Task: estimate the r²SCAN+rVV10 result for a free-standing (110) film of 8 cation layers cut from polar orthorhombic (Pca21) ZrO2 (polar axis c, with 3 NH3 taken up on each face per 37 Å² cell) (remark: not checked against measurements; some molecules are loosely bound and turn easily; sensitive to the arrangement of H).
Answer: abs(E_vac(top face) − E_vac(bottom face)) 0.00 eV and ionisation potential shift relative to the clean slab (measured from the bulk valence band maximum, averaged over the two faces) -0.67 eV

Task: estimate the r²SCAN on r²SCAN+rVV10 geometries result for a freestanding (100)-oriented antipolar Pbca HfO2 thin film with a thickness of 6 cation layers (Miller indices referred to a 10.0 × 5.2 × 5.0 Å cell, 1 NH3 adsorbed per 26 Å² surface cell on each side) (remark: not checked against measurements; sensitive to the arrangement of H).
Answer: abs(E_vac(top face) − E_vac(bottom face)) 0.01 eV